Computed values

| Formula | Symmetry | Method | Result |
|---|---|---|---|
| K2Ni(C4O2S2)2·2H2O | P2_1/c, no. 14 | r2SCAN+rVV10 | number of 3p electrons per potassium atom in filled states 6.0; K 3p-band center vs. VBM (occupied states) -12.76 eV; number of 3d electrons per nickel atom in filled states 8.7; Ni 3d-band center vs. VBM (occupied states) -1.41 eV; number of 1s electrons per hydrogen atom in filled states 0.4; H 1s-band center vs. VBM (occupied states) -8.36 eV |
| Pt2Ga2O7 | Fd-3m, no. 227 | r2SCAN | number of 5d electrons per platinum atom in filled states 7.6; Pt 5d-band center vs. VBM (occupied states) -3.31 eV; number of 4s electrons per gallium atom in filled states 0.7; Ga 4s-band center vs. VBM (occupied states) -5.34 eV; number of 4p electrons per gallium atom in filled states 0.7; Ga 4p-band center vs. VBM (occupied states) -3.60 eV |
| Sr6ZnTc2O12 | C2/m, no. 12 | r2SCAN | number of 3d electrons per zinc atom in filled states 9.9; Zn 3d-band center vs. VBM (occupied states) -5.09 eV; number of 4d electrons per technetium atom in filled states 4.6; Tc 4d-band center vs. VBM (occupied states) -4.44 eV; number of 2p electrons per oxygen atom in filled states 5.1; O 2p-band center vs. VBM (occupied states) -3.17 eV |
| Mg4PdPt15 | P4/mmm, no. 123 | r2SCAN | number of 4d electrons per palladium atom in filled states 9.3; centroid of the occupied Pd 4d PDOS (EF = 0) -2.79 eV; number of 5d electrons per platinum atom in filled states 9.0; centroid of the occupied Pt 5d PDOS (EF = 0) -3.34 eV |
| KC2O2N7 | P2_1/c, no. 14 | r2SCAN | number of 3p electrons per potassium atom in filled states 6.0; K 3p-band center vs. VBM (occupied states) -11.59 eV; number of 2p electrons per carbon atom in filled states 2.1; C 2p-band center vs. VBM (occupied states) -5.69 eV; number of 2p electrons per oxygen atom in filled states 4.4; O 2p-band center vs. VBM (occupied states) -3.60 eV |
| Li2Pb3PuS6 | C2/m, no. 12 | r2SCAN | number of 6s electrons per lead atom in filled states 1.9; Pb 6s-band center vs. VBM (occupied states) -6.82 eV; number of 6p electrons per lead atom in filled states 1.5; number of 6d electrons per plutonium atom in filled states 2.4; number of 5f electrons per plutonium atom in filled states 5.1; Pu 5f-band center vs. VBM (occupied states) -1.40 eV |
| CuCdPu2O8 | Cmmm, no. 65 | r2SCAN+U | number of 5f electrons per plutonium atom in filled states 4.7; Pu 5f-band center vs. VBM (occupied states) -1.95 eV; number of 2p electrons per oxygen atom in filled states 4.6; O 2p-band center vs. VBM (occupied states) -2.78 eV |
| C16H8Ag2F6N2O4 | C2/c, no. 15 | r2SCAN+rVV10 | number of 4d electrons per silver atom in filled states 9.9; Ag 4d-band center vs. VBM (occupied states) -1.51 eV; number of 2p electrons per carbon atom in filled states 2.4; C 2p-band center vs. VBM (occupied states) -5.59 eV; number of 2p electrons per oxygen atom in filled states 4.7; O 2p-band center vs. VBM (occupied states) -3.75 eV |